According to PBE, Ni₅TiBSi₂ [Amm2] (remark: doubtful: it includes the strain energy of another functional's geometry) has a formation energy referenced to the P6̄2m phases of Ti₆BSi₂ and Ni₆BSi₂ of 60.28 meV atom⁻¹.